Calculated properties

Crystal, Symmetry, System, Theory, Remark, Result
(001)-oriented Rh₅Pt₄ surface, "I4/mmm, #139", 3.8 Å thick film, DFT (PBEsol), -, WF 5.58 eV
ordered PbS₀.₄Se₀.₂Te₀.₄, "C2/m, #12", -, DFT (PBEsol), -, bulk modulus B 51 GPa
(110)-oriented Zr₃Co₂Cu surface, "P4/mmm, #123", 4.5 Å thick film, r2SCAN meta-GGA, -, mean NN distance 2.481 Å; slab thickness between the outermost nuclei 2.357 Å; separation of the closest pair of atoms 2.431 Å
(110)-oriented AgIn₅ surface, "P4/mmm, #123", 9.2 Å thick film, r2SCAN meta-GGA, -, E_surf 0.44 J/m^2
V₄Pd₄Ag₃Au, "C2, #5", -, WC, -, theoretical bandgap energy 0.00 eV
(110)-oriented Mg₃La₄Y surface, "P4/mmm, #123", 13.6 Å thick film, r2SCAN meta-GGA, -, E_surf 0.83 J/m^2
(100)-oriented BaInGa₂Ge surface, "C2, #5", 7.2 Å thick film, AM05, doubtful: it includes the strain energy of another functional's geometry, E_surf 0.51 J/m^2
(110)-oriented Sc₃NiZn₂ surface, "P4/mmm, #123", 4.6 Å thick film, r2SCAN meta-GGA, -, average DOS within approximately ±0.2 eV of the Fermi level 1.098 states/eV per atom
Co2NiAl4, R3m, "(11-20) surface, 5.4 Å film", r2SCAN meta-GGA, -, E_surf 1.68 J/m^2
TaCo4Ga3, I4/mmm, "(100) surface, 4.1 Å film", r2SCAN+rVV10, -, WF 4.64 eV
Sc3PdAg2, P4/mmm, -, AM05, -, average DOS within approximately ±0.4 eV of the Fermi level 0.933 states/eV per atom
La₃CuSiS₇, "P6₃, #173", "As_S defect (site 3 of 3), 1 out of 28", HSE06 hybrid DFT, -, theoretical energy gap between occupied and unoccupied states 1.136 eV; total magnetization of the cell 1 μB; maximum site-projected spin moment 0.336 μB
Pt5Cu6Zn, Immm, "(001) surface, 5.7 Å film", HSE06 hybrid DFT, doubtful: it includes the strain energy of another functional's geometry, E_surf 1.75 J/m^2
MoFe₄, "I4/m, #87", "V_Mo⁰ defect, molybdenum-rich, 25 atoms/cell", DFT (PBEsol), doubtful, defect formation energy 2.75 eV
TaSn₂SSe₅, "Cm, #8", "freestanding sheet, thickness 1 layer", r2SCAN+D3(BJ), -, formation energy -0.53 eV/atom
NbTeSeI2, C2/m, "sheet, 1 layer", HSEsol, -, theoretical minimum vertical band gap 1.973 eV
Ag2NiO2, R-3m, "N substituting for O, 12.5% N", r2SCAN meta-GGA, -, average DOS within approximately ±0.4 eV of the Fermi level 0.293 states/eV per atom; spin polarization near E_F 63.91 %; maximum site-projected spin moment 1.137 μB
(010)-oriented Ca₃Pd₂Au surface, "Cmmm, #65", 22.2 Å thick film, PET-OMat-S (machine-learned potential), -, E_surf 0.64 J/m^2
TlCdZrF₇, "Cmcm, #63", "V_F⁰ defect (site 4 of 4), 40-site supercell", DFT (PBEsol), doubtful: a label or description may not fit the structure that was computed, maximum site-projected spin moment 0.153 μB
Fe₁₃Ge₃, "Pm-3m, #221", "Au_Fe defect (site 2 of 4), 1 out of 26", r2SCAN meta-GGA, -, lattice constant a 5.804 Å; avg. dopant–NN distance (8 neighbors) 2.580 Å; ΔV/V (per-atom volumes) 1.817 %
Y₆Al₂N, "Fm-3m, #225", -, DFT (PBEsol), -, lowest zone-center optical phonon frequency (negative if imaginary) 51.43 cm^-1
ordered Mg₀.₅Zn₀.₅S, "I-42d, #122", "V_S⁰ defect, 32-site supercell", DD-r2SCANH, -, theoretical width of the largest electronic gap close to E_F 3.599 eV; theoretical energy gap between occupied and unoccupied states 3.599 eV
Ta4Mo3, C2/m, "(100) surface, 10.1 Å film", DFT-LDA, -, average DOS within approximately ±0.2 eV of the Fermi level 0.861 states/eV per atom
(100)-oriented VPt₄ surface, "I4/m, #87", 9.2 Å thick film, r2SCAN meta-GGA, -, WF 5.13 eV
HfNb₂C₂, "C2/m, #12", "Na_Hf defect, 1 out of 7", DFT (PBEsol), -, substitution energy E_sub 4.66 eV
TaNbMoWSe8, Pm, -, PET-MAD-S 1.6 (machine-learned potential), doubtful: it includes the strain energy of another functional's geometry, formation energy -0.81 eV/atom
(10-10)-oriented Mg₅In surface, "R32, #155", 9.5 Å thick film, HSE06 hybrid DFT, -, WF 3.54 eV
HfZr₂MoC₄, "R3m, #160", "V_Hf⁰ defect, 32-site supercell", r2SCAN meta-GGA, -, average DOS within approximately ±0.4 eV of the Fermi level 0.348 states/eV per atom
(100)-oriented SrMg₂PtIn surface, "I4mm, #107", 6.6 Å thick film, PET-OMAD-S (machine-learned potential), -, E_surf 0.78 J/m^2
BaLaTe2, P63/mmc, "neutral La interstitial, 32-atom cell", DFT (PBEsol), -, average DOS within approximately ±0.4 eV of the Fermi level 0.581 states/eV per atom
InGaSe3, Cc, -, MGGAC, -, hole conductivity effective mass (directional harmonic mean) 0.526 m₀
CuHg₂GaSe₄, "I-4, #82", "Ni_Ga defect, 1 out of 5", DFT (PBEsol), doubtful, substitution energy E_sub 1.56 eV